crystal	space group	theory	volume [Å³/atom]
Rb3(OH)3·2H2O	#6	r2SCAN+rVV10	12.1
Sn3PtRh2Sc3	#189	r2SCAN meta-GGA	19.0